First-principles data

We ran r²SCAN on monoclinic TlTa6S4 in P21/c and found that its magnetic moment is 0.0 μ_B/atom. When tetragonal YTiSi in P4/nmm is calculated with r²SCAN, the magnetic moment is 0.1 μ_B/atom. When orthorhombic Cs2LiAlAs2 in Cmce is calculated with r2SCAN+rVV10, the magnetic moment is 0.0 μ_B/atom. When monoclinic CdZnIn4Se4S4 in Pm is calculated with r2SCAN+rVV10, the magnetic moment is 0.0 μ_B/atom. When monoclinic Ag2BeSiSeS3 in Pc is calculated with r2SCAN+rVV10, the magnetic moment is 0.0 μ_B/atom. When rhombohedral Hf2N3H2 in R-3m is calculated with rev-vdW-DF2, the magnetic moment is 0.0 μ_B/atom. When monoclinic Hg3SeS2 in Cc is calculated with r2SCAN+rVV10, the magnetic moment is 0.0 μ_B/atom. When rhombohedral Li3Ta3B8 in R-3m is calculated with r²SCAN, the magnetic moment is 0.0 μ_B/atom. We ran r²SCAN on monoclinic TlSr2TaO6 in P21/c and found that its magnetic moment is 0.0 μ_B/atom. We ran r2SCAN0 on monoclinic Ba7Ca8ZnO16 in P21 and found that its magnetic moment is 0.0 μ_B/atom. We ran r²SCAN on monoclinic Rb2GeBr4 in P21/m and found that its magnetic moment is 0.0 μ_B/atom. We ran PBEsol on tetragonal Mg2TiO4 and found that its magnetic moment is 0.0 μ_B/atom.